crystal	symmetry	case	method	remark	density of states within about 0.4 eV of the Fermi energy [states/eV per atom]
Ga5N2P2Sb	Cm	neutral antisite Ga on the N sublattice (Ga_{N}) (1-fold site), 30-atom cell	GGA-PBEsol	doubtful: a label or description may not fit the structure that was computed	0.172